DFT-r2SCAN predicts that Fe2Co3 (I4/mmm) has a surface energy γ of the lowest-energy face in its most stable termination of 2.43 J/m^2 and a work function of the most stable termination of the lowest-energy surface of 4.78 eV.
DFT-HSE06 gives Mg4Mo2O9 (C2/c) a calculated Eg (direct) of 1.82 eV and a calculated band gap with SOC of 1.78 eV.
DFT-r2SCAN predicts that a (1-10) slab of Pd13B2 (P-1) has a surface energy per unit area of 1.7 J/m^2.
DFT-r2SCAN predicts that CuBSeS (Cc) has a ΔEf of -0.3 eV/atom.
r2SCAN, against HSE06's band edges predicts that interstitial hydrogen (H_{i}) in AgCuGa2O4 (P-6m2) has a formation energy of H_i⁺ at the VBM of 0.39 eV.
a fit to the RPA's screening (on r2SCAN's bands) predicts that C2SO4F4 (P2_1/c) has an inverse range of the dielectric screening of 1.40 Å⁻¹.
DFT-r2SCAN predicts that Mg8CdIr7F48 (R-3) has a bulk modulus K of 30 GPa.
DFT-r2SCAN predicts that Ra3Ir2O9 (R-3c) has a modulus of rigidity (G) of 31 GPa and a Young's modulus (Y) of 81 GPa.
DFT-r2SCAN gives a (210) slab of Rb16SrHg7F32 (P4/mmm) (remark: perhaps lowered by a distortion) a surface energy per unit area of 0.3 J/m^2.
r2SCAN+rVV10 predicts that AuV2Se4 (Cm) (remark: the magnetic order is undecided) has a net spin moment of 0.0 μB/atom.
r2SCAN+U, scaled to measurement predicts that Mg2Ge3O8 (P4_332) has a r2SCAN+U-derived photon energy of Mn(II) emission of 2.39 eV.
DFT-r2SCAN predicts that AgMg2AlSe4 (Pmn2_1) has a ΔEf of -1.1 eV/atom.